Calculated properties

Crystal	Space group	Case	Theory	Mean density of states in a window of roughly ±0.4 eV centred on EF [states/eV per atom]
Co2Hf3Si4	C2/m	neutral Co-on-Si antisite (3-fold site), 27-atom cell	DFT-PBEsol	0.589
Mo3NbTi2	C2	-	DFT-r2SCAN	0.887